First-principles data

Sn3ZrSe8 (P-3m1, trigonal), 2D form, 2 monolayers; PBE+D3(BJ) (remark: doubtful: the gap is so narrow that the bands may be inverted); CBM effective mass 0.37 m0
Ga2InScO6 (P-3m1, trigonal); DFT (PBE); CBM effective mass 0.30 m0
BiSbSeTe2 (R3m); r2SCAN+D4; CBM effective mass 0.18 m0
Ga4AlP5 (Imm2); PBE+D4 (remark: doubtful); CBM effective mass 0.32 m0
ZrHfGe2O8 (I-4, tetragonal); DFT (PBE); CBM effective mass 0.82 m0
InGa3Se4 (Cm); rev-vdW-DF2; CBM effective mass 0.08 m0
Sn2TiS6 (C2/m, monoclinic); DFT (r2SCAN) (remark: doubtful); CBM effective mass 0.81 m0
BiBa6Na2SbO12 (R-3, rhombohedral); DFT (PBE); CBM effective mass 0.75 m0